{"compound": "beta-Si3N4", "space_group": "P63/m", "system": "P on Si's site next to interstitial O, charge 0, spin 1/2, about Cs symmetry, nucleus: Si with 4 N at 1.72 to 1.73 Å, 1.72 Å from the atom with the most spin, mean of 2 alike", "method": "HSE06 hybrid DFT", "remark": "the isotropic part lacks core polarization", "isotropic ²⁹Si hyperfine coupling a [MHz]": 32.2, "axial ²⁹Si hyperfine coupling b (A∥ = a + 2b) [MHz]": 0.67}